With r2SCAN + T-matrix and Boltzmann transport, we obtain for an interstitial silicon atom in α-gallium sesquioxide (direction-averaged, defect charge +4, carrier-phonon scattering not included) (remark: this method missed its lab check on dopants that give free carriers; the defect's scattering is probably a little low) a threshold defect concentration (lowering the lattice thermal conductivity at 300 K by 10%) of 2.3e+19 cm⁻³ and a threshold defect concentration (lowering the lattice thermal conductivity at 300 K by 50%) of 3.8e+20 cm⁻³.